Q: What does rev-vdW-DF2 give for the elementary step C2H2_ad → 2 CH_ad on Rh(111) with a N precoverage of 4.0 × 10¹⁴ atoms/cm² (surface cell area 1.01 nm²) (remark: the saddle has no imaginary mode on a rigid slab; DFT didn't follow the whole path)?
A: The C–C distance at the transition state (breaking bond) is 1.93 Å, the net Bader charge on the adsorbate in the activated complex is -0.41 e and the zero-point energy contribution to the forward activation barrier is -0.07 eV.